Compound, Symmetry, Theory, Alloy formation enthalpy from the Cm parent compounds CdZn5S4Te2 and CdZn5S4Se2 [meV/atom]
CdZn5S4TeSe, Cm, DFT-PBEsol, -1.841